Computed values

- antiferrodistortive SrTiO3, rhodium on the titanium site (RhTi), charge 0, spin 1/2, about C1 symmetry, nucleus: Rh with 6 O at 1.93 to 2.01 Å, part of the defect and with the most spin: r2SCAN on HSE06 geometries (remark: transition-metal guests' couplings missed their lab check; some of the distortion may be the host's own; the orbital term is left out, and may be large) Fermi contact hyperfine coupling of ¹⁰³Rh 40.5 MHz, anisotropic ¹⁰³Rh hyperfine constant b (A∥ = a + 2b) 20.2 MHz